DFT results

1. LaPt2/GaN(000-1) contact: r2SCAN with HSE06 band edges (remark: this method failed its lab check) electron barrier 2.14 eV, hole barrier 1.01 eV
2. Ni(001) on top of ZrO2(110) (polar orthorhombic hafnia structure): r2SCAN+rVV10 with HSE06 band edges electron barrier 2.49 eV; vs lab value: Ni on ZrO2: Schottky barrier for electrons = 3.2 eV (ALD film on (100) Si, internal photoemission)